Computed values

At the PBEsol ΔSCF on r2SCAN+rVV10 geometries level, a surface Zn atom (bonded to 4 O; 1.3 Å below the adsorbate-free surface's top heavy atom; one of 2 alike) beside reacted HBr (split into Br (on Zn) and H (on O)) on hydroxylated (0001) surface of wurtzite ZnO with 5.6 bridging OH groups per nm² (coverage 0.92 per nm²) (remark: its lab check passed, but had no case like this; the slab has an unscreened polarization field; the slab's own field lowers the top's lines by roughly 0.2 eV against the substrate's; other products may be lower) shows a core-level Zn 2p3/2 binding-energy shift (relative to the substrate's own line) of 0.42 eV.
At the r2SCAN ΔSCF on r2SCAN+rVV10 geometries level, a surface Zn atom (bonded to 3 O, and to Cl of the adsorbate; 1.5 Å below the adsorbate-free surface's top heavy atom; one of 2 alike) beside reacted SiMe3Cl (split into C3H9Si (on O) and Cl (on Zn)) on bare amorphous InGaZnO4 (coverage 0.86 per nm²) (remark: its lab check passed, but had no case like this; one small patch, and a learned potential made the glass; other products may be lower) shows a core-level Zn 2p3/2 binding-energy shift (relative to the substrate's own line) of 0.31 eV, an initial-state part of the Zn 2p3/2 shift (relative to the substrate's own line) of 0.18 eV and a final-state (screening) part of the Zn 2p3/2 shift (relative to the substrate's own line) of 0.13 eV.